tetragonal NaCdPS4 in I-4, #82 was studied in HSE06, where its calculated lowest direct band-gap energy E_dir equals 4.428 eV.
Within HSE06, tetragonal ordered Cd0.5Hg0.5S(110) surface in I-42d, #122 (4.1 Å thick film) is found to have a calculated lowest direct band-gap energy E_dir of 2.498 eV.
Within r²SCAN+D3(BJ), the (11-20) surface of RbBrF2 in R-3m (4.6 Å film) is found to have a calculated lowest direct band-gap energy E_dir of 3.968 eV.
monoclinic AgOF(010) surface in C2/m, #12 (9.6 Å thick film) was studied in PBEsol, where its calculated lowest direct band-gap energy E_dir equals 0.401 eV.